Relaxed structures from a DFT study of SiH3SiH2 adsorbed on Si-terminated tetragonal WSi2(112) precovered with 12.9 O per nm²

They can include metastable forms and reference structures, such as a clean host or a free molecule. Learned potentials proposed many of the starting structures, and made any amorphous part.

A slab (H5O16Si62W24), relaxed in rev-vdW-DF2 with the first 48 atoms held:
107
Lattice="12.8777 0 0 -3.2607 9.6582 0 0 0 27.5" pbc="T T F"
Si 3.079 3.092 6
Si 9.518 3.092 6
Si -0.154 6.311 6
Si 6.285 6.311 6
Si 3.051 9.531 6
Si 9.49 9.531 6
Si 5.51 2.3 6.67
Si 11.949 2.3 6.67
Si 2.276 5.519 6.67
Si 8.715 5.519 6.67
Si -0.957 8.739 6.67
Si 5.482 8.739 6.67
W 1.479 1.485 7.322
W 7.918 1.485 7.322
W 4.685 4.705 7.322
W 11.124 4.705 7.322
W 1.451 7.924 7.322
W 7.89 7.924 7.322
Si 3.887 0.671 7.973
Si 10.326 0.671 7.973
Si 0.654 3.89 7.973
Si 7.093 3.89 7.973
Si 3.86 7.109 7.973
Si 10.299 7.109 7.973
Si 3.085 3.098 8.643
Si 9.524 3.098 8.643
Si -0.148 6.317 8.643
Si 6.29 6.317 8.643
Si 3.057 9.537 8.643
Si 9.496 9.537 8.643
W 5.493 2.283 9.294
W 11.932 2.283 9.294
W 2.26 5.503 9.294
W 8.699 5.503 9.294
W -0.973 8.722 9.294
W 5.465 8.722 9.294
Si 1.462 1.468 9.946
Si 7.901 1.468 9.946
Si 4.668 4.688 9.946
Si 11.107 4.688 9.946
Si 1.435 7.907 9.946
Si 7.874 7.907 9.946
Si 3.893 0.676 10.616
Si 10.332 0.676 10.616
Si 0.66 3.896 10.616
Si 7.099 3.896 10.616
Si 3.866 7.115 10.616
Si 10.304 7.115 10.616
W 9.523 3.084 11.183
W -0.159 6.325 11.188
W 6.273 6.327 11.224
W 3.064 9.53 11.182
W 9.502 9.535 11.215
W 3.106 3.12 11.252
Si 5.536 2.298 12.012
Si 8.699 5.567 12.022
Si 11.85 2.214 12.068
Si 2.151 5.481 12.059
Si -0.964 8.819 12.056
Si 5.373 8.666 12.167
Si 4.904 4.631 12.497
Si 11.179 4.749 12.534
Si 1.581 7.95 12.542
Si 8.07 1.48 12.552
Si 8.024 7.96 12.6
Si 1.649 1.593 12.662
W 7.242 3.847 13.136
W 10.412 7.119 13.129
W 10.318 0.556 13.237
W 4.049 0.677 13.176
W 0.52 3.872 13.18
W 3.788 6.936 13.26
O 6.032 0.629 14.444
O 9.139 3.871 14.479
O -0.518 7.082 14.556
Si -0.722 2.257 14.679
Si 6.89 5.671 14.731
O 12.341 0.545 14.82
O 3.196 5.847 14.765
O 5.851 6.948 14.809
Si -2.7 8.938 14.755
Si 9.662 5.473 14.925
Si 6.667 2.174 14.982
Si 9.49 2.249 14.967
Si 0.093 8.655 14.953
Si 2.972 8.689 14.973
Si 3.901 2.315 15.102
Si 2.027 4.66 15.057
Si -0.384 5.443 15.072
Si 5.959 8.661 15.257
O 8.222 5.966 15.677
O -1.36 9.223 15.695
O 10.929 2.485 15.81
O 2.915 3.428 15.763
O 1.523 8.417 15.816
O 8.077 1.972 15.86
O 5.325 2.54 15.92
O 11.014 5.288 15.873
O 4.367 8.786 15.854
O 0.912 5.336 16.125
H 8.608 8.738 17.154
Si 7.119 8.657 17.335
H 6.817 7.313 17.926
H 9.944 2.023 18.368
Si 9.574 0.649 18.805
H 8.091 0.517 18.886
H 10.164 0.388 20.152

A slab (H5O16Si62W24), relaxed in rev-vdW-DF2 with the first 48 atoms held:
107
Lattice="12.8777 0 0 -3.2607 9.6582 0 0 0 27.5" pbc="T T F"
Si 3.079 3.092 6
Si 9.518 3.092 6
Si -0.154 6.311 6
Si 6.285 6.311 6
Si 3.051 9.531 6
Si 9.49 9.531 6
Si 5.51 2.3 6.67
Si 11.949 2.3 6.67
Si 2.276 5.519 6.67
Si 8.715 5.519 6.67
Si -0.957 8.739 6.67
Si 5.482 8.739 6.67
W 1.479 1.485 7.322
W 7.918 1.485 7.322
W 4.685 4.705 7.322
W 11.124 4.705 7.322
W 1.451 7.924 7.322
W 7.89 7.924 7.322
Si 3.887 0.671 7.973
Si 10.326 0.671 7.973
Si 0.654 3.89 7.973
Si 7.093 3.89 7.973
Si 3.86 7.109 7.973
Si 10.299 7.109 7.973
Si 3.085 3.098 8.643
Si 9.524 3.098 8.643
Si -0.148 6.317 8.643
Si 6.29 6.317 8.643
Si 3.057 9.537 8.643
Si 9.496 9.537 8.643
W 5.493 2.283 9.294
W 11.932 2.283 9.294
W 2.26 5.503 9.294
W 8.699 5.503 9.294
W -0.973 8.722 9.294
W 5.465 8.722 9.294
Si 1.462 1.468 9.946
Si 7.901 1.468 9.946
Si 4.668 4.688 9.946
Si 11.107 4.688 9.946
Si 1.435 7.907 9.946
Si 7.874 7.907 9.946
Si 3.893 0.676 10.616
Si 10.332 0.676 10.616
Si 0.66 3.896 10.616
Si 7.099 3.896 10.616
Si 3.866 7.115 10.616
Si 10.304 7.115 10.616
W 9.525 3.083 11.182
W -0.16 6.328 11.187
W 6.275 6.326 11.224
W 3.063 9.53 11.183
W 9.5 9.536 11.21
W 3.107 3.122 11.253
Si 5.533 2.293 12.017
Si 8.703 5.567 12.022
Si 11.853 2.218 12.061
Si 2.15 5.487 12.053
Si -0.976 8.827 12.069
Si 5.374 8.662 12.161
Si 8.069 1.476 12.545
Si 4.909 4.63 12.495
Si 11.179 4.756 12.534
Si 1.577 7.952 12.545
Si 8.035 7.957 12.602
Si 1.654 1.595 12.672
W 7.247 3.841 13.131
W 10.409 7.119 13.138
W 10.32 0.551 13.229
W 4.045 0.674 13.186
W 0.523 3.875 13.177
W 3.787 6.936 13.262
O 6.052 0.625 14.457
O 9.154 3.861 14.458
O -0.509 7.08 14.557
Si -0.698 2.263 14.666
Si 6.903 5.653 14.724
O 12.376 0.57 14.779
O 3.204 5.839 14.763
O 5.881 6.944 14.819
Si 9.673 5.459 14.918
Si -2.779 8.854 14.913
Si 6.676 2.175 14.982
Si 9.495 2.242 14.951
Si 0.088 8.656 14.974
Si 3.009 8.689 14.99
Si 3.909 2.312 15.107
Si 2.033 4.651 15.055
Si -0.375 5.442 15.069
Si 5.996 8.664 15.195
O 8.229 5.921 15.686
O -1.367 9.178 15.746
O 10.938 2.479 15.791
O 2.922 3.424 15.769
O 1.543 8.419 15.816
O 8.089 1.98 15.858
O 5.335 2.542 15.921
O 11.022 5.279 15.873
O 4.432 8.798 15.857
O 0.919 5.33 16.124
H 8.954 8.381 16.371
Si 7.547 8.649 17.046
H 7.371 7.413 17.872
H -0.425 1.547 18.002
Si 11.208 0.855 18.442
H 10.047 1.786 18.458
H 11.419 0.3 19.812

A slab (H5O16Si62W24), relaxed in rev-vdW-DF2 with the first 48 atoms held:
107
Lattice="12.8777 0 0 -3.2607 9.6582 0 0 0 27.5" pbc="T T F"
Si 3.079 3.092 6
Si 9.518 3.092 6
Si -0.154 6.311 6
Si 6.285 6.311 6
Si 3.051 9.531 6
Si 9.49 9.531 6
Si 5.51 2.3 6.67
Si 11.949 2.3 6.67
Si 2.276 5.519 6.67
Si 8.715 5.519 6.67
Si -0.957 8.739 6.67
Si 5.482 8.739 6.67
W 1.479 1.485 7.322
W 7.918 1.485 7.322
W 4.685 4.705 7.322
W 11.124 4.705 7.322
W 1.451 7.924 7.322
W 7.89 7.924 7.322
Si 3.887 0.671 7.973
Si 10.326 0.671 7.973
Si 0.654 3.89 7.973
Si 7.093 3.89 7.973
Si 3.86 7.109 7.973
Si 10.299 7.109 7.973
Si 3.085 3.098 8.643
Si 9.524 3.098 8.643
Si -0.148 6.317 8.643
Si 6.29 6.317 8.643
Si 3.057 9.537 8.643
Si 9.496 9.537 8.643
W 5.493 2.283 9.294
W 11.932 2.283 9.294
W 2.26 5.503 9.294
W 8.699 5.503 9.294
W -0.973 8.722 9.294
W 5.465 8.722 9.294
Si 1.462 1.468 9.946
Si 7.901 1.468 9.946
Si 4.668 4.688 9.946
Si 11.107 4.688 9.946
Si 1.435 7.907 9.946
Si 7.874 7.907 9.946
Si 3.893 0.676 10.616
Si 10.332 0.676 10.616
Si 0.66 3.896 10.616
Si 7.099 3.896 10.616
Si 3.866 7.115 10.616
Si 10.304 7.115 10.616
W 9.518 3.086 11.182
W -0.159 6.331 11.186
W 6.281 6.324 11.224
W 3.069 9.524 11.183
W 9.492 9.532 11.208
W 3.107 3.122 11.251
Si 5.536 2.306 12.014
Si 2.134 5.475 12.041
Si 8.712 5.563 12.022
Si 11.856 2.228 12.086
Si 5.386 8.657 12.111
Si -0.986 8.836 12.062
Si 8.064 1.483 12.541
Si 4.904 4.651 12.502
Si 11.193 4.744 12.549
Si 1.571 7.958 12.542
Si 8.041 7.938 12.595
Si 1.652 1.604 12.692
W 7.25 3.855 13.14
W 10.416 7.108 13.132
W 10.31 0.534 13.22
W 4.045 0.685 13.175
W 0.532 3.859 13.188
W 3.782 6.968 13.267
O 6.015 0.638 14.444
O 9.178 3.857 14.463
O -0.518 7.078 14.549
O 12.341 0.566 14.63
Si 5.665 8.604 14.726
Si 6.957 5.656 14.779
O 3.187 5.88 14.75
Si 9.702 5.445 14.932
Si 0.058 8.666 14.939
Si -2.815 8.864 14.865
Si 6.688 2.18 14.98
Si 9.531 2.232 14.954
Si 2.038 4.673 15.039
O 5.938 6.938 14.967
Si 2.919 8.7 14.974
Si 3.929 2.336 15.094
Si -0.364 5.438 15.062
Si -0.379 2.25 15.179
O 2.971 3.479 15.748
O 8.284 5.922 15.735
O -1.382 9.207 15.682
O 8.1 1.968 15.836
O 10.927 2.419 15.829
O 1.486 8.435 15.828
O 4.374 8.806 15.802
O 5.349 2.546 15.925
O 11.049 5.268 15.887
O 0.93 5.336 16.127
H 9.21 8.498 16.408
Si 0.483 1.807 17.367
H 1.939 1.668 17.649
Si 9.088 9.36 17.73
H 7.602 9.375 17.877
H -0.132 2.748 18.352
H 9.712 8.418 18.705
